Crystal, Symmetry, Case, Functional, Remark, Result, measured
Li4CaSb2, "R-3m, no. 166", "(11-20) face, 9.3 Å thin film", HISS+SOC, -, calculated direct band gap 1.673 eV, -
orthorhombic perovskite SrSnO3, "Pnma, no. 62", "(001) face, 11.4 Å thin film", DFT (r2SCAN), -, calculated bandgap energy 1.92 eV, bulk SrSnO3 (Pnma): band gap = 3.93 eV
beta-InSe, "P63/mmc, no. 194", "Re incorporated on the Se sublattice, 25% Re-doped", hybrid DFT (HSE06), "doubtful: a missing or small moment may come from starting with too little spin, or none", cell spin magnetic moment 0.000 μB; largest on-site spin moment 0.000 μB, -
In2Al3N5, C2, "(100) surface, 7.3 Å film", DFT (r2SCAN), -, IP 4.12 eV, -